Calculations on Sr4Pt2Pd [R-3m] with HSE yield a compression modulus of 41 GPa.
Calculations on Pb6S5 [C2/m, No. 12] with GGA-PBEsol yield a compression modulus of 45 GPa.
Calculations on Ta5W3 [Im-3m] with vdW-DF3-opt2 yield a compression modulus of 239 GPa.
Calculations on Ru2Pt2NiAl5 [P4/mmm] with GGA-PBEsol yield a compression modulus of 202 GPa.
Calculations on SnGaBaSb3 [P21/m, No. 11] with PET-OMAD-S (machine-learned potential) (remark: doubtful: it relaxed to a cell whose proportions differ from the given one's by over 8%) yield a compression modulus of 27 GPa.
Calculations on Te2SeO7 [Pmn21] with rVV10 yield a compression modulus of 33 GPa.
Calculations on MgHf2In3 [P4/mmm] with PET-OMAD-S (machine-learned potential) yield a compression modulus of 70 GPa.
Calculations on H4NBr phase III with rev-vdW-DF2 yield a compression modulus of 16 GPa. As measured, H4NBr (cubic, Pm-3m) has a bulk modulus of 17.3 GPa (single crystal, 298 K).
Calculations on InGaAl4P2Sb4 [Cm] with HSE yield a compression modulus of 62 GPa.
Calculations on CaTa2NbO8 [Cm] with MACE-MPA-0 (machine-learned potential) yield a compression modulus of 129 GPa.
Calculations on WCaO4 [P2/c, No. 13] with r²SCAN yield a compression modulus of 84 GPa. In experiments on WCaO4 (scheelite, I41/a), the bulk modulus is 76.5 GPa (single crystal, 298 K, adiabatic).
With GGA-PBEsol, we obtain for Zn4Ni2ScY5 [C2/m, No. 12] a compression modulus of 77 GPa.
Calculations on ZrBaN2 [I-42d, No. 122] with GGA-PBEsol yield a compression modulus of 86 GPa.
Calculations on Zr4Se7S [R3m, No. 160] with PET-OMAD-S (machine-learned potential) yield a compression modulus of 38 GPa.
Calculations on InFe3Ir4O14 [R-3m] with GGA-PBEsol (remark: not the ground state) yield a compression modulus of 190 GPa.
Calculations on La2MgBaO5 [Immm, No. 71] with GGA-PBEsol yield a compression modulus of 117 GPa.
Calculations on Hg2SnZnPb4Te8 [C2/m, No. 12] with PET-MAD-S 1.6 (machine-learned potential) yield a compression modulus of 43 GPa.
Calculations on Sc8P2TeSeS4 [C2/m, No. 12] with PET-MAD-S 1.6 (machine-learned potential) yield a compression modulus of 89 GPa.
With SevenNet-0 (machine-learned potential), we obtain for Ga6Pt3NiLa [P-6m2, No. 187] a compression modulus of 116 GPa.
Calculations on Cd5ZnS4TeSe [Pm] with Stillinger-Weber (force field) yield a compression modulus of 61 GPa.
With SevenNet-0 (machine-learned potential), we obtain for Mo4C3 [R3m, No. 160] a compression modulus of 236 GPa.
Calculations on Fe2YBSi [I4mm, No. 107] with PET-OMat-S (machine-learned potential) yield a compression modulus of 121 GPa.
Calculations on V16ON [Cmmm, No. 65] with PET-OMAD-S (machine-learned potential) yield a compression modulus of 194 GPa.
With r²SCAN, we obtain for TiAu3Zn3 [R-3] (remark: doubtful) a compression modulus of 119 GPa.
Calculations on Sn2SrBaN4 [I-4, No. 82] with r²SCAN yield a compression modulus of 90 GPa.
Calculations on ScNa2SbSe2S2 [P2/m, No. 10] with r²SCAN yield a compression modulus of 47 GPa.
Calculations on ZnCd4S5 [I-4, No. 82] with PET-OMat-S (machine-learned potential) yield a compression modulus of 56 GPa.
Calculations on Ta2Y2C3 [C2/m, No. 12] with SevenNet-0 (machine-learned potential) yield a compression modulus of 133 GPa.
With PET-OMAD-S (machine-learned potential), we obtain for SrAuSbSe3 [P21/m] a compression modulus of 45 GPa.
Calculations on Ta4HfC4 [I4/m, No. 87] with PET-OMAD-S (machine-learned potential) yield a compression modulus of 239 GPa.
Calculations on Mg3Ir2PtIn3 [P-62m] with GGA-PBEsol yield a compression modulus of 118 GPa.
With r²SCAN, we obtain for Al6Rh3W2Nb [Cmmm, No. 65] a compression modulus of 190 GPa.